compound & space group & observed & theory & remark & result \\
\hline
CoMgO$_{2}$ & P3m1 & - & PBE & not the ground state & theoretical density 3.987 g/cm^3; avg. NN distance r$_{NN}$ 1.979 Å; unit-cell parameter a 3.268 Å; c 5.190 Å; mean bond length between the Co site and its 4 nearest neighbours 1.990 Å \\
Rh$_{3}$V & Pm-3m & a = 3.795 Å (L1_2) & PBEsol & - & theoretical density 11.28 g/cm^3; avg. NN distance r$_{NN}$ 2.655 Å; unit-cell parameter a 3.755 Å; mean bond length between the V site and its 12 nearest neighbours 2.655 Å \\